DFT results

Ta2SiS2 in R-3m; PBE (remark: doubtful: it includes the strain energy of another functional's geometry); formation enthalpy -0.6 eV/atom